Calculated properties

At the DD-PBE0 on HSE06 geometries level, a Co(Ti) center in tetragonal strontium titanium oxide (charge +1, spin 1, about C1 symmetry, nucleus: Ti with 6 O at 1.84 to 2.11 Å, 3.96 Å from the atom with the most spin) (remark: not checked against measurements; a lower, rearranged state exists; some of the distortion may be the host's own) shows a quadrupole coupling constant eQV_zz/h for titanium-47 of 15.4 MHz.

According to PBEsol on HSE06 geometries, the As(Si)–Ti(Si) complex in 4H-carborundum (4H polytype, charge 0, spin 1/2, on the hexagonal site of Si and the quasi-cubic site of Si, about Cs symmetry, nucleus: Ti with 4 C at 2.01 to 2.13 Å, part of the defect and with the most spin) (remark: not checked against measurements) has a quadrupole coupling constant eQV_zz/h for titanium-47 of -23.1 MHz.

At the DD-PBE0 on HSE06 geometries level, vanadium incorporated on the Ti sublattice in rutile titania (charge 0, spin 1/2, about C2v symmetry, nucleus: Ti with 6 O at 1.94 to 1.98 Å, 3.58 Å from the atom with the most spin, mean of 4 alike) (remark: not checked against measurements; its structure isn't quite that of the measured centre) shows a quadrupole coupling constant eQV_zz/h for titanium-47 of -17.3 MHz.

According to PBEsol on HSE06 geometries, Ti on La's site in hexagonal La2O3 in P-3m1 (charge +2, spin 1/2, about Cs symmetry, nucleus: Ti with 4 O at 1.82 to 1.84 Å, part of the defect, 3.32 Å from the atom with the most spin) (remark: not checked against measurements) has a quadrupole coupling constant eQV_zz/h for titanium-47 of 52.9 MHz.

At the r2SCAN on HSE06 geometries level, the Lu(Hf)–Ti(Hf) complex in monoclinic hafnium dioxide (charge +1, spin 1, about C1 symmetry, nucleus: Ti with 7 O at 1.82 to 2.22 Å, part of the defect, 2.08 Å from the atom with the most spin) (remark: not checked against measurements) shows a quadrupole coupling constant eQV_zz/h for titanium-47 of 24.2 MHz.